Relaxed structures from a DFT study of these cases:
- a Si vacancy with added 3 H near the interface of SiO2 on the polar faces of 4H-SiC
- a Si vacancy near the interface of SiO2 on the polar faces of 4H-SiC

They can include metastable forms and reference structures, such as a clean host or a free molecule. Learned potentials proposed many of the starting structures, and made any amorphous part.

A periodic cell (C91H11O63Si119, charge -1), relaxed in HSE06:
284
Lattice="11.0972 0 0 -0.4268 11.089 0 -0.8096 0.6209 25.9901" pbc="T T T"
C 4.057 4.63 0.512
C 3.166 7.622 0.64
C 7.961 1.045 0.742
C 4.935 1.628 0.653
C 0.966 5.297 0.733
C 6.152 6.86 0.713
C 8.269 9.03 0.71
C 10.848 0.11 0.779
C 1.884 2.378 0.77
C 10.011 3.049 0.803
C 7.029 3.887 0.789
C 9.181 6.065 0.814
C 0.179 8.287 0.815
C 5.303 9.814 0.789
C 2.316 10.558 0.771
Si 3.626 2.893 1.241
Si 2.749 5.848 1.181
Si 5.732 5.126 1.304
Si 4.873 8.083 1.343
Si 7.031 10.324 1.282
Si 1.457 0.658 1.393
Si 6.594 2.172 1.362
Si 0.604 3.576 1.397
Si 8.734 4.317 1.402
Si -0.229 6.581 1.446
Si 7.85 7.32 1.358
Si 1.892 8.816 1.355
Si 9.977 9.497 1.387
Si 4.033 11.04 1.371
Si 9.63 1.362 1.51
C 2.747 5.839 3.129
C 6.59 2.147 3.244
C 3.618 2.893 3.166
C 5.723 5.108 3.201
C 7.871 7.316 3.238
C 4.874 8.069 3.223
C 1.901 8.802 3.239
C 7.03 10.31 3.197
C 4.032 11.032 3.247
C 1.465 0.664 3.268
C 9.598 1.384 3.34
C 0.616 3.604 3.27
C 8.731 4.354 3.27
C -0.226 6.568 3.296
C 9.995 9.517 3.265
Si 5.306 3.383 3.85
Si 2.339 4.121 3.826
Si 4.444 6.338 3.829
Si 6.588 8.568 3.842
Si 6.167 0.425 3.869
Si 3.182 1.175 3.863
Si 0.207 1.891 3.928
Si 8.294 2.629 3.897
Si 10.441 4.84 3.898
Si 7.433 5.592 3.861
Si 1.493 7.068 3.857
Si 9.577 7.8 3.895
Si 3.603 9.303 3.873
Si 0.613 10.022 3.888
Si 8.721 10.746 3.907
C 5.308 3.377 5.744
C 2.34 4.12 5.731
C 7.437 5.592 5.747
C 4.448 6.34 5.728
C 1.489 7.069 5.747
C 6.585 8.562 5.737
C 6.165 0.412 5.756
C 3.18 1.168 5.761
C 0.196 1.892 5.796
C 8.292 2.627 5.772
C 10.439 4.844 5.771
C 9.579 7.803 5.772
C 3.602 9.3 5.761
C 0.615 10.025 5.776
C 8.718 10.749 5.781
Si 1.477 0.663 6.408
Si 9.574 1.39 6.389
Si 6.58 2.134 6.382
Si 3.608 2.888 6.391
Si 0.637 3.624 6.383
Si 8.723 4.357 6.377
Si 5.724 5.108 6.364
Si 2.758 5.838 6.384
Si -0.221 6.574 6.375
Si 7.859 7.324 6.369
Si 4.879 8.063 6.377
Si 1.901 8.794 6.393
Si 10.003 9.527 6.406
Si 7.01 10.273 6.404
Si 4.032 11.022 6.396
C 8.727 4.353 8.246
C 5.721 5.111 8.24
C -0.218 6.578 8.242
C 7.856 7.33 8.238
C 1.474 0.666 8.291
C 9.572 1.386 8.253
C 6.575 2.124 8.257
C 3.609 2.882 8.282
C 0.641 3.623 8.253
C 2.753 5.836 8.273
C 4.879 8.062 8.265
C 1.898 8.794 8.274
C 10.002 9.531 8.284
C 7.008 10.277 8.288
C 4.029 11.018 8.286
Si 10.037 3.1 8.849
Si 6.987 3.857 8.837
Si 9.157 6.111 8.83
Si 7.87 0.917 8.921
Si 4.877 1.649 8.945
Si 1.905 2.397 8.927
Si 4.029 4.605 8.919
Si 1.046 5.341 8.911
Si 6.159 6.83 8.897
Si 3.176 7.561 8.914
Si 0.189 8.296 8.905
Si 8.287 9.042 8.917
Si 5.303 9.782 8.93
Si 2.326 10.518 8.919
Si -0.67 11.261 8.913
C 10.052 3.084 10.7
C 6.978 3.85 10.679
C 9.157 6.114 10.67
C 7.874 0.926 10.818
C 1.905 2.404 10.825
C 4.035 4.605 10.818
C 1.043 5.334 10.809
C 6.157 6.832 10.786
C 3.172 7.561 10.802
C 0.18 8.289 10.786
C 8.281 9.04 10.807
C 5.302 9.782 10.826
C 2.321 10.519 10.801
C -0.675 11.267 10.796
C 4.875 1.647 10.864
Si 8.731 4.346 11.092
Si 1.464 0.669 11.41
Si 6.602 2.169 11.449
Si 5.768 5.096 11.394
Si 2.754 5.836 11.447
Si -0.264 6.553 11.404
Si 7.876 7.289 11.41
Si 1.88 8.793 11.418
Si 9.999 9.535 11.408
Si 9.584 1.419 11.462
Si 3.597 2.898 11.502
Si 0.6 3.614 11.456
Si 4.875 8.056 11.456
Si 7.012 10.286 11.454
Si 4.016 10.994 11.487
C 8.752 4.296 12.809
C 1.47 0.671 13.261
C 5.817 5.09 13.268
C 2.768 5.833 13.339
C -0.271 6.513 13.295
C 7.994 7.15 13.275
C 4.754 8.02 13.341
C 1.837 8.793 13.285
C 9.996 9.549 13.261
C 7.035 10.43 13.313
C 9.598 1.445 13.425
C 6.611 2.206 13.365
C 0.567 3.613 13.402
C 4.009 10.979 13.403
C 3.579 2.918 13.456
Si 10.198 4.774 13.838
Si 7.661 5.385 13.797
H 7.271 7.748 13.826
H 5.678 8.32 13.831
H 6.831 9.484 13.815
Si 8.367 2.854 13.869
Si 4.523 6.284 13.913
Si 1.42 7.055 13.887
Si 9.615 7.798 13.883
Si 0.587 10.038 13.882
Si 6.154 0.479 13.966
Si 3.154 1.143 13.959
Si 0.225 1.868 13.989
Si 5.345 3.429 13.953
Si 2.239 4.187 14.035
Si 3.5 9.214 14.027
Si 8.737 10.78 13.964
C 8.734 4.363 15.126
H 1.284 7.122 15.335
O 4.74 6.146 15.539
O 9.598 7.96 15.487
O 0.675 10.214 15.521
O 6.029 0.54 15.574
O 2.946 1.034 15.588
O 0.426 1.655 15.649
O 5.513 3.638 15.581
O 3.296 8.947 15.645
O 8.762 10.504 15.567
O 1.995 4.482 15.653
O 7.011 8.5 15.883
Si 1.526 0.538 16.213
H 8.716 4.409 16.21
Si 8.461 8.971 16.173
Si 5.179 4.921 16.509
Si 6.222 0.818 17.133
H 10.386 1.744 17.064
Si 2.407 5.137 17.086
O 2.454 6.749 17.095
Si 3.088 8.249 17.105
O 7.464 1.834 17.318
O 3.88 4.563 17.405
O 6.268 5.267 17.644
O 4.9 1.553 17.739
O 8.985 9.001 17.724
O 4.544 8.21 17.78
O 1.231 11.488 17.814
O 10.035 1.586 17.949
O 6.059 10.495 17.862
O 2.077 9.084 18.059
O 1.513 4.59 18.322
Si 8.622 2.191 18.379
O 8.733 3.809 18.523
Si 5.643 9.094 18.553
O 8.998 6.503 18.711
Si 8.479 8.039 18.894
Si 1.501 10.316 18.929
O 6.865 8.135 18.977
Si 4.564 2.255 19.157
Si 5.882 5.076 19.241
O 2.994 2.613 19.309
O 5.46 3.537 19.476
Si 8.707 5.114 19.482
Si 1.888 3.724 19.649
H 4.847 6 19.695
O 0.114 10.043 19.7
O 8.192 1.491 19.778
O 4.94 9.56 19.941
O 7.228 5.273 20.119
O 2.568 10.652 20.124
O 0.53 3.029 20.193
O 4.995 1.173 20.268
O 9.086 8.585 20.29
Si 4.121 10.754 20.615
O 9.778 4.871 20.667
Si -0.988 9.698 20.824
O 2.433 4.678 20.874
Si 8.689 1.177 21.271
Si -0.515 3.616 21.292
O 9.259 10.989 21.312
O 9.555 2.47 21.746
O 1.059 6.713 21.776
O -0.23 9.037 22.105
O 7.368 0.952 22.208
Si 1.656 5.257 22.175
O 4.556 10.669 22.183
O 0.416 4.231 22.493
Si 0.195 7.647 22.773
Si 5.635 11.527 23.042
O 9.975 6.797 23.229
O 2.539 5.496 23.513
O 5.217 1.555 23.826
O 8.83 4.462 24.13
O 1.143 7.916 24.067
O 4.127 3.697 24.244
O 9.755 2.032 24.345
O 5.076 5.994 24.328
O 3.931 8.183 24.29
O 6.671 8.249 24.306
O 6.171 10.658 24.287
O 2.627 1.583 24.385
O 2.38 10.116 24.353
O 8.713 10.375 24.363
O -0.001 11.253 24.355
Si 9.592 5.877 24.49
Si 3.681 5.171 24.615
Si 4.086 2.196 24.755
Si 5.314 7.515 24.838
Si 2.437 8.562 24.782
Si 7.31 9.678 24.845
Si 1.499 11.323 24.92
Si 9.631 11.629 24.908
Si 8.793 3.122 25.069
O -0.101 5.662 25.313
O 7.44 2.148 25.357
O 8.553 6.761 25.374
H 0.991 3.006 25.667
H 6.249 4.495 25.686
H -0.649 8.863 25.711
H 4.466 10.446 25.687

A periodic cell (C91H11O63Si119, charge +5), relaxed in HSE06:
284
Lattice="11.0972 0 0 -0.4268 11.089 0 -0.8096 0.6209 25.9901" pbc="T T T"
C 4.046 4.619 0.504
C 3.136 7.604 0.582
C 7.951 1.026 0.734
C 4.919 1.624 0.65
C 0.956 5.284 0.718
C 6.137 6.848 0.688
C 8.261 9.013 0.699
C 10.84 0.097 0.761
C 1.878 2.365 0.765
C 10.004 3.032 0.786
C 7.022 3.875 0.777
C 9.17 6.05 0.802
C 0.167 8.272 0.802
C 5.291 9.802 0.778
C 2.305 10.544 0.756
Si 3.616 2.886 1.232
Si 2.737 5.837 1.156
Si 6.587 2.161 1.343
Si 5.726 5.115 1.282
Si 7.839 7.303 1.335
Si 4.853 8.068 1.302
Si 1.88 8.801 1.325
Si 7.022 10.308 1.264
Si 1.449 0.646 1.374
Si 0.597 3.562 1.377
Si 8.727 4.301 1.384
Si -0.238 6.568 1.429
Si 9.97 9.483 1.369
Si 4.022 11.028 1.352
Si 9.623 1.347 1.493
C 2.747 5.83 3.12
C 6.591 2.137 3.239
C 3.618 2.887 3.166
C 5.726 5.097 3.194
C 7.871 7.301 3.229
C 4.869 8.055 3.203
C 1.902 8.788 3.225
C 7.03 10.295 3.192
C 4.031 11.022 3.24
C 1.465 0.653 3.261
C 9.6 1.373 3.335
C 0.616 3.596 3.264
C 8.733 4.34 3.266
C -0.225 6.555 3.291
C 9.996 9.505 3.26
Si 6.169 0.414 3.843
Si 3.182 1.167 3.837
Si 5.309 3.374 3.828
Si 2.339 4.114 3.805
Si 7.436 5.578 3.837
Si 4.446 6.325 3.802
Si 1.496 7.057 3.833
Si 6.588 8.553 3.81
Si 3.604 9.291 3.84
Si 0.209 1.882 3.906
Si 8.296 2.617 3.875
Si 10.443 4.828 3.878
Si 9.579 7.787 3.87
Si 0.619 10.01 3.86
Si 8.725 10.735 3.882
C 5.32 3.369 5.748
C 2.348 4.116 5.736
C 4.463 6.327 5.727
C 1.501 7.059 5.748
C 6.599 8.546 5.733
C 6.177 0.405 5.754
C 3.19 1.164 5.754
C 0.207 1.886 5.797
C 8.302 2.616 5.773
C 10.449 4.834 5.775
C 7.45 5.579 5.75
C 9.592 7.79 5.772
C 3.616 9.289 5.752
C 0.631 10.015 5.773
C 8.732 10.741 5.779
Si 8.736 4.343 6.349
Si 5.739 5.097 6.341
Si -0.205 6.561 6.349
Si 7.876 7.308 6.338
Si 4.893 8.05 6.336
Si 1.492 0.658 6.372
Si 9.587 1.384 6.361
Si 6.593 2.127 6.354
Si 3.617 2.885 6.36
Si 0.647 3.616 6.362
Si 2.773 5.832 6.361
Si 1.919 8.783 6.361
Si 10.02 9.516 6.366
Si 7.024 10.261 6.359
Si 4.041 11.015 6.351
C 1.496 0.665 8.288
C 9.592 1.381 8.268
C 6.595 2.121 8.275
C 3.625 2.885 8.288
C 0.658 3.619 8.272
C 8.748 4.334 8.258
C 5.75 5.1 8.261
C 2.785 5.836 8.291
C -0.191 6.563 8.258
C 7.891 7.307 8.259
C 4.906 8.052 8.26
C 1.929 8.786 8.28
C 10.029 9.52 8.278
C 7.029 10.261 8.281
C 4.042 11.014 8.27
Si 10.056 3.1 8.837
Si 7.02 3.853 8.831
Si 9.195 6.068 8.805
Si 7.886 0.897 8.869
Si 4.884 1.644 8.891
Si 1.926 2.395 8.903
Si 4.056 4.604 8.903
Si 1.087 5.334 8.894
Si 6.18 6.823 8.855
Si 3.215 7.56 8.896
Si 0.222 8.289 8.865
Si 8.317 9.032 8.857
Si 5.312 9.778 8.863
Si 2.343 10.516 8.881
Si -0.639 11.251 8.859
C 10.073 3.079 10.747
C 7.021 3.843 10.733
C 9.21 6.049 10.701
C 7.886 0.888 10.831
C 4.87 1.647 10.849
C 1.931 2.411 10.846
C 4.081 4.617 10.85
C 1.11 5.334 10.84
C 6.202 6.836 10.81
C 3.244 7.578 10.848
C 0.225 8.287 10.779
C 8.317 9.021 10.812
C 5.302 9.797 10.783
C 2.336 10.526 10.796
C -0.632 11.246 10.776
Si 8.762 4.302 11.181
Si 7.937 7.259 11.235
Si 9.625 1.368 11.342
Si 6.58 2.133 11.349
Si -0.191 6.554 11.349
Si 10.048 9.528 11.345
Si 1.494 0.678 11.387
Si 5.802 5.105 11.389
Si 4.954 8.104 11.436
Si 1.929 8.803 11.387
Si 6.987 10.237 11.369
Si 4.016 11.005 11.43
Si 3.623 2.916 11.486
Si 0.64 3.62 11.455
Si 2.825 5.86 11.465
C 8.773 4.219 13.015
O 8.146 7.044 13.022
C 10.01 9.521 13.245
C 1.472 0.688 13.269
C 5.915 5.172 13.312
C -0.224 6.544 13.26
C 1.918 8.811 13.284
C 6.923 10.129 13.31
C 9.601 1.327 13.411
C 6.579 2.123 13.355
C 2.892 5.931 13.411
C 3.997 11.006 13.39
Si 8.316 2.571 13.497
C 3.634 2.963 13.492
C 0.598 3.64 13.451
C 5.176 8.227 13.504
Si 9.628 7.783 13.716
Si 7.722 5.475 13.81
Si 10.299 4.862 13.899
Si 1.477 7.101 13.893
Si 0.635 10.047 13.875
Si 8.684 10.678 13.906
Si 6.088 0.422 13.976
Si 3.154 1.19 13.955
Si 0.231 1.875 13.999
Si 5.395 3.474 13.985
Si 4.689 6.418 14.007
C 6.392 8.957 14.008
Si 3.561 9.291 14.03
Si 2.304 4.24 14.058
O 9.008 7.855 15.2
C 8.957 5.193 15.296
H 1.242 7.201 15.335
O 0.664 10.201 15.527
O 8.416 10.356 15.507
O 6.081 0.378 15.594
O 2.933 1.052 15.583
O 5.662 3.716 15.609
O 0.351 1.626 15.683
H 8.637 4.205 15.663
O 1.956 4.549 15.653
O 4.964 6.285 15.651
Si 7.81 8.847 15.654
O 3.347 8.975 15.654
Si 1.521 0.543 16.201
H 9.099 5.84 16.152
Si 5.241 4.947 16.579
Si 6.249 0.762 17.149
Si 2.39 5.162 17.087
O 2.455 6.797 17.101
Si 2.97 8.312 17.082
O 7.622 1.649 17.229
H -0.576 1.856 17.167
H 5.104 7.559 17.169
O 7.615 8.399 17.17
O 3.872 4.587 17.333
O 4.992 1.613 17.678
O 4.583 8.178 17.721
O 1.626 0.472 17.797
O 6.198 5.398 17.789
O 5.974 10.446 17.963
O 10.145 1.861 18.085
O 2.185 9.224 18.113
O 1.505 4.622 18.309
Si 8.485 2.232 18.445
O 8.532 3.824 18.506
O 8.763 6.476 18.661
Si 8.08 7.938 18.693
H -0.295 2.241 18.763
Si 5.517 9.159 18.815
Si 1.466 10.439 18.972
Si 4.548 2.247 19.12
O 2.978 2.611 19.184
O 6.593 8.105 19.35
O 5.452 3.517 19.447
Si 5.801 5.08 19.395
Si 8.593 5.11 19.531
O 9.014 8.901 19.524
Si 1.891 3.717 19.623
O 0.036 10.155 19.579
O 8.12 1.428 19.752
H 4.721 5.948 19.853
O 4.501 9.525 19.943
O 0.459 2.989 20.014
O 4.966 1.133 20.186
O 7.159 5.264 20.247
O 2.387 10.843 20.233
O 9.767 4.823 20.573
Si 9.972 9.665 20.59
Si 3.94 10.834 20.727
O 2.431 4.593 20.863
Si -0.537 3.571 21.248
O 9.12 10.886 21.215
Si 8.616 1.113 21.291
O 9.547 2.398 21.623
O 1.009 6.613 21.691
O -0.49 8.771 21.751
O 7.296 0.951 22.185
Si 1.65 5.21 22.175
O 4.506 10.709 22.207
O 0.431 4.123 22.404
Si 0.118 7.571 22.658
Si 5.601 11.539 23.107
O 9.941 6.709 23.176
O 2.498 5.491 23.502
O 5.196 1.581 23.84
O 1.094 8.01 23.873
O 8.835 4.423 24.101
O 4.068 3.691 24.208
O 3.895 8.154 24.237
O 9.726 1.995 24.288
O 5.051 5.977 24.3
O 6.646 8.238 24.274
O 2.384 10.123 24.324
O 8.694 10.353 24.327
O 6.157 10.64 24.29
O -0.016 11.218 24.325
O 2.599 1.578 24.367
Si 9.569 5.845 24.488
Si 3.66 5.164 24.613
Si 2.396 8.556 24.705
Si 4.041 2.207 24.763
Si 5.286 7.502 24.807
Si 7.304 9.648 24.837
Si 1.482 11.311 24.904
Si 9.618 11.603 24.887
Si 8.787 3.089 25.053
O 7.438 2.112 25.347
O -0.104 5.685 25.289
O 8.527 6.733 25.356
H 0.992 2.995 25.66
H 6.247 4.485 25.672
H -0.665 8.846 25.697
H 4.448 10.439 25.675

A periodic cell (C91H11O63Si119, net moment 1 μB), relaxed in HSE06:
284
Lattice="11.0972 0 0 -0.4268 11.089 0 -0.8096 0.6209 25.9901" pbc="T T T"
C 4.059 4.632 0.512
C 3.17 7.622 0.643
C 7.963 1.045 0.74
C 4.934 1.631 0.654
C 0.968 5.297 0.731
C 6.155 6.86 0.713
C 8.272 9.029 0.71
C 10.85 0.11 0.777
C 1.886 2.378 0.768
C 10.013 3.049 0.801
C 7.03 3.887 0.787
C 9.182 6.065 0.814
C 0.181 8.287 0.814
C 5.305 9.814 0.788
C 2.317 10.557 0.768
Si 3.626 2.894 1.24
Si 2.75 5.848 1.18
Si 5.734 5.126 1.302
Si 4.876 8.083 1.343
Si 7.033 10.324 1.279
Si 1.458 0.658 1.39
Si 6.595 2.172 1.359
Si 0.606 3.575 1.394
Si 8.735 4.316 1.399
Si -0.228 6.581 1.444
Si 7.852 7.319 1.357
Si 1.893 8.816 1.353
Si 9.98 9.496 1.385
Si 4.034 11.04 1.369
Si 9.632 1.362 1.507
C 2.747 5.837 3.129
C 6.59 2.146 3.242
C 3.617 2.893 3.165
C 5.724 5.106 3.2
C 7.872 7.315 3.238
C 4.875 8.068 3.223
C 1.901 8.801 3.238
C 7.031 10.308 3.196
C 4.032 11.031 3.245
C 1.465 0.663 3.266
C 9.599 1.382 3.339
C 0.616 3.603 3.269
C 8.732 4.352 3.269
C -0.225 6.566 3.295
C 9.995 9.516 3.264
Si 5.305 3.381 3.845
Si 2.338 4.12 3.823
Si 4.444 6.336 3.825
Si 6.588 8.567 3.838
Si 6.167 0.423 3.865
Si 3.181 1.173 3.859
Si 0.207 1.889 3.924
Si 8.294 2.627 3.893
Si 10.441 4.838 3.895
Si 7.433 5.59 3.856
Si 1.494 7.066 3.853
Si 9.577 7.799 3.891
Si 3.602 9.302 3.868
Si 0.614 10.021 3.883
Si 8.722 10.745 3.902
C 5.306 3.374 5.742
C 2.338 4.117 5.731
C 7.436 5.589 5.745
C 4.447 6.337 5.726
C 1.488 7.066 5.745
C 6.584 8.559 5.735
C 6.164 0.409 5.754
C 3.178 1.165 5.759
C 0.196 1.89 5.795
C 8.291 2.624 5.77
C 10.438 4.842 5.77
C 9.579 7.8 5.771
C 3.6 9.298 5.76
C 0.614 10.023 5.775
C 8.718 10.747 5.78
Si 1.475 0.661 6.404
Si 9.573 1.387 6.384
Si 6.579 2.13 6.375
Si 3.607 2.885 6.385
Si 0.635 3.621 6.379
Si 8.722 4.353 6.369
Si 5.722 5.104 6.357
Si 2.756 5.835 6.378
Si -0.221 6.572 6.368
Si 7.858 7.321 6.361
Si 4.878 8.06 6.369
Si 1.9 8.792 6.387
Si 10.003 9.524 6.399
Si 7.009 10.27 6.396
Si 4.03 11.019 6.389
C 8.724 4.348 8.244
C 5.718 5.105 8.237
C -0.218 6.575 8.241
C 7.854 7.326 8.234
C 1.471 0.662 8.291
C 9.571 1.382 8.253
C 6.572 2.12 8.254
C 3.606 2.877 8.281
C 0.638 3.62 8.254
C 2.75 5.831 8.271
C 4.876 8.057 8.261
C 1.895 8.791 8.274
C 10.001 9.527 8.282
C 7.006 10.274 8.285
C 4.026 11.014 8.284
Si 10.034 3.096 8.844
Si 6.984 3.851 8.828
Si 9.156 6.105 8.815
Si 7.868 0.914 8.91
Si 4.874 1.644 8.936
Si 1.902 2.393 8.922
Si 4.025 4.6 8.911
Si 1.044 5.337 8.906
Si 6.155 6.824 8.882
Si 3.173 7.556 8.904
Si 0.187 8.293 8.9
Si 8.286 9.039 8.904
Si 5.3 9.778 8.919
Si 2.324 10.514 8.914
Si -0.673 11.257 8.908
C 10.047 3.08 10.703
C 6.974 3.842 10.676
C 9.156 6.105 10.659
C 7.871 0.922 10.812
C 1.899 2.398 10.826
C 4.027 4.599 10.815
C 1.039 5.33 10.813
C 6.15 6.823 10.775
C 3.167 7.555 10.798
C 0.177 8.285 10.789
C 8.28 9.037 10.801
C 5.299 9.776 10.821
C 2.318 10.514 10.801
C -0.678 11.261 10.799
C 4.871 1.642 10.862
Si 8.724 4.342 11.083
Si 1.462 0.664 11.406
Si 6.597 2.16 11.44
Si 5.761 5.085 11.376
Si 2.75 5.831 11.442
Si -0.269 6.549 11.396
Si 7.866 7.287 11.374
Si 4.87 8.047 11.436
Si 1.88 8.788 11.412
Si 9.997 9.53 11.4
Si 7.01 10.284 11.431
Si 9.58 1.414 11.453
Si 3.591 2.891 11.495
Si 0.595 3.61 11.453
Si 4.014 10.989 11.478
C 8.745 4.292 12.806
C 8.048 7.091 13.22
C 1.467 0.665 13.263
C 5.804 5.07 13.254
C 2.764 5.83 13.347
C -0.284 6.512 13.298
C 4.778 8.003 13.326
C 1.849 8.787 13.288
C 9.998 9.546 13.273
C 7.037 10.403 13.3
C 9.591 1.439 13.435
C 6.608 2.186 13.366
C 0.557 3.612 13.407
C 4.012 10.972 13.402
C 3.571 2.909 13.458
H 5.757 8.247 13.738
H 6.854 9.412 13.715
Si 10.186 4.772 13.838
Si 7.628 5.371 13.791
Si 8.355 2.847 13.868
Si 5.336 3.409 13.943
Si 4.525 6.272 13.897
Si 1.418 7.055 13.89
Si 9.604 7.807 13.868
Si 0.599 10.036 13.882
Si 8.729 10.774 13.941
Si 6.153 0.459 13.965
Si 3.152 1.133 13.958
Si 0.223 1.865 13.991
Si 2.232 4.182 14.037
Si 3.521 9.208 14.019
C 8.712 4.363 15.125
H 1.271 7.127 15.34
O 4.823 6.172 15.529
O 9.573 7.922 15.496
O 0.652 10.206 15.528
O 6.061 0.492 15.582
O 2.944 1.013 15.588
O 5.509 3.626 15.574
O 3.326 8.949 15.644
O 8.696 10.465 15.565
O 0.425 1.651 15.652
O 1.992 4.491 15.655
O 7.052 8.512 15.994
Si 1.522 0.533 16.218
H 8.692 4.402 16.21
Si 8.596 8.989 16.233
H 6.755 7.652 16.295
Si 5.184 4.91 16.495
Si 6.22 0.823 17.137
H 10.403 1.799 17.075
Si 2.409 5.148 17.085
O 2.492 6.762 17.086
Si 3.11 8.265 17.109
O 7.453 1.846 17.325
O 3.886 4.57 17.387
O 6.272 5.306 17.622
O 4.884 1.541 17.723
O 4.584 8.242 17.772
O 9.025 8.994 17.776
O 1.22 11.48 17.819
O 10.021 1.584 17.935
O 6.073 10.506 17.889
O 2.107 9.096 18.072
O 1.518 4.617 18.324
Si 8.618 2.198 18.386
O 8.732 3.82 18.523
Si 5.627 9.135 18.617
O 8.989 6.519 18.73
Si 1.5 10.319 18.942
Si 8.489 8.045 18.967
O 6.874 8.167 18.965
Si 4.555 2.259 19.139
Si 5.88 5.08 19.226
O 2.992 2.633 19.292
O 5.474 3.535 19.42
Si 8.706 5.114 19.496
Si 1.888 3.743 19.652
H 4.837 5.998 19.674
O 0.109 10.02 19.7
O 8.197 1.491 19.78
O 4.914 9.571 19.987
O 7.219 5.285 20.109
O 2.553 10.673 20.141
O 0.526 3.05 20.185
O 4.989 1.186 20.256
O 9.077 8.604 20.347
O 9.777 4.885 20.674
Si 4.098 10.786 20.65
O 2.44 4.692 20.873
Si -0.97 9.716 20.862
Si 8.693 1.191 21.282
Si -0.509 3.63 21.3
O 9.278 11.013 21.319
O 9.553 2.489 21.743
O 1.058 6.723 21.773
O -0.211 9.049 22.127
O 7.369 0.958 22.206
Si 1.665 5.272 22.178
O 4.542 10.709 22.205
O 0.428 4.24 22.492
Si 0.202 7.647 22.788
Si 5.643 11.547 23.063
O 9.976 6.8 23.229
O 2.547 5.516 23.51
O 5.236 1.582 23.841
O 8.836 4.461 24.124
O 1.149 7.906 24.078
O 4.107 3.701 24.237
O 9.757 2.031 24.337
O 5.082 5.993 24.328
O 3.936 8.183 24.289
O 6.674 8.251 24.302
O 2.378 10.11 24.348
O 6.175 10.66 24.291
O 2.636 1.574 24.377
O 8.716 10.375 24.357
O 0.002 11.255 24.351
Si 9.592 5.878 24.491
Si 3.683 5.177 24.618
Si 4.084 2.204 24.76
Si 5.319 7.515 24.838
Si 2.444 8.56 24.788
Si 7.316 9.677 24.846
Si 1.502 11.32 24.918
Si 9.633 11.629 24.907
Si 8.798 3.122 25.068
O -0.1 5.663 25.311
O 7.448 2.144 25.355
O 8.551 6.76 25.372
H 0.993 3.006 25.665
H 6.252 4.496 25.684
H -0.648 8.862 25.71
H 4.466 10.444 25.686
